| formula | space group | system | theory | result |
|---|---|---|---|---|
| CdMnTe2 | Cmmm | -1% biaxial strain in the (100) plane | PBE | a-axis length 8.341 angstrom; lattice parameter b 11.84 angstrom; lattice constant c 4.223 angstrom; density 6.728 g/cm^3; nearest-neighbor distance averaged over all atoms 2.961 angstrom; minimum distance from Mn to its nearest neighbors 2.961 angstrom |
| W₂Mo | P-3m1 | -1.5% biaxial strain in the (0001) plane | PBEsol | a-axis length 4.386 angstrom; lattice constant c 2.765 angstrom; density 16.71 g/cm^3; nearest-neighbor distance averaged over all atoms 2.693 angstrom; minimum distance from W to its nearest neighbors 2.693 angstrom; first-shell W bond distance (max.) 2.765 angstrom |
| TiVO₄ | I-4m2 | -0.75% biaxial strain in the (001) plane | LDA | a-axis length 3.693 angstrom; lattice constant c 9.357 angstrom; density 4.237 g/cm^3; nearest-neighbor distance averaged over all atoms 1.886 angstrom; minimum distance from Ti to its nearest neighbors 1.895 angstrom; first-shell Ti bond distance (max.) 2.000 angstrom |
| SrLa₃VO₈ | Cmcm | - | PBE+U | a-axis length 5.963 angstrom; lattice parameter b 18.61 angstrom; lattice constant c 7.764 angstrom |
| PtCrO2 | C2/m | -1.5% uniaxial strain along [001] | PBE | a-axis length 4.970 angstrom; lattice parameter b 2.977 angstrom; lattice constant c 6.258 angstrom; density 10.30 g/cm^3; nearest-neighbor distance averaged over all atoms 1.985 angstrom; minimum distance from Cr to its nearest neighbors 1.976 angstrom |
| RuCoPd₂Si₈ | P4mm | +3% biaxial strain in the (001) plane | PBEsol | a-axis length 3.962 angstrom; lattice constant c 11.33 angstrom; density 5.579 g/cm^3; nearest-neighbor distance averaged over all atoms 2.398 angstrom; minimum distance from Si to its nearest neighbors 2.310 angstrom; first-shell Si bond distance (max.) 2.811 angstrom |
| LaLuO₃ | C2/m | -0.75% uniaxial strain along [010] | PBE | a-axis length 13.49 angstrom; lattice parameter b 3.812 angstrom; lattice constant c 6.465 angstrom; density 8.114 g/cm^3; nearest-neighbor distance averaged over all atoms 2.257 angstrom; minimum distance from Lu to its nearest neighbors 2.103 angstrom |
| MgCuPCl | Pmm2 | -0.75% uniaxial strain along [100] | PBE | a-axis length 3.470 angstrom; lattice parameter b 4.264 angstrom; lattice constant c 6.134 angstrom; density 2.823 g/cm^3; nearest-neighbor distance averaged over all atoms 2.325 angstrom; minimum distance from P to its nearest neighbors 2.205 angstrom |